Simulation summary

gas-phase dissociative ionization e⁻ + Si(NMe2)3(OiPr) → Si(NMe2)3 + OiPr⁺ (rearranged) + 2 e⁻ | B2GP-PLYP-D3(BJ)//ωB97X-D3(BJ) (remark: not checked against measurements) | thermochemical threshold energy at 0 K: 10.88 eV
NH2-covered SiO2(101) in the α-cristobalite phase with an areal density of 4.9 NH2/nm², reaction aniline → NHPh* + H* (by N-H scission, opening one of the surface's Si-O bonds), 1.63 nm² cell | ωB97M-V//r2SCAN+rVV10 (remark: r2SCAN+rVV10 missed its lab check on barriers; the slab has a lower form; the surface is metastable, as it has a lower form) | activation barrier (from the adsorbed state): 2.28 eV | transition-state energy (relative to the separated reactants): 1.53 eV
gaseous AsF5, name: arsenic pentafluoride | B2GP-PLYP-D3(BJ)//ωB97X-D3(BJ) (remark: the double hybrid and the other functionals disagree; an electronic state is unsure) | vertical ionization energy: 15.95 eV
the gas-phase reaction Al(CH3)3 + SiH(NH2)3 → AlH(CH3)2 + Si(CH3)(NH2)3, second reactant: a molecular model of a hydride on nitride; surface modeled: silicon nitride | transition-state theory with Eckart tunneling on ωB97M-V//ωB97X-D3(BJ) (remark: not checked against measurements; the pair has a much lower bound form, so the molecule may stay on the site instead; another of the model's groups binds in the highest saddle, which may lie too low) | log10 of the rate constant in cm³ molecule⁻¹ s⁻¹ (100 °C, high-pressure limit): -22.2 | log10 of the rate constant in cm³ molecule⁻¹ s⁻¹ (200 °C, high-pressure limit): -20.9 | log10 of the rate constant in cm³ molecule⁻¹ s⁻¹ (300 °C, high-pressure limit): -20.1 | log10 of the rate constant in cm³ molecule⁻¹ s⁻¹ (400 °C, high-pressure limit): -19.4
fragmentation of an isolated C2F5COF molecule into CF2CFO⁻ and CF3 upon electron attachment, parent molecule: pentafluoropropionyl fluoride | PBE0-D3(BJ)//ωB97X-D3(BJ) (remark: not checked against measurements) | thermochemical threshold energy at 0 K: 1.38 eV
gas-phase electron-impact dissociative ionization e + TaF2(OH) → TaF(OH)⁺ + F + 2e | PBE0-D3(BJ)//ωB97X-D3(BJ) (remark: not checked against measurements) | thermochemical threshold energy at 0 K: 13.74 eV
the reaction cyclo[C(CH3)CH2CH2CHCH]* → MeCpH* + H* on Ir(211), MeCpH: 1-methylcyclopentadiene | harmonic transition-state theory on RPBE//rev-vdW-DF2 | log10 of the forward rate constant in s⁻¹ (200 °C): 9.9 | log10 of the forward rate constant in s⁻¹ (300 °C): 10.4 | log10 of the forward rate constant in s⁻¹ (400 °C): 10.7 | log10 of the backward rate constant in s⁻¹ (300 °C, per site at unit coverages): 4.7
gas-phase dissociative electron attachment e⁻ + Mo(EtCp)H2 → MoH2 + EtCp⁻ | B2GP-PLYP-D3(BJ)//ωB97X-D3(BJ) (remark: not checked against measurements) | thermochemical threshold energy at 0 K: 1.94 eV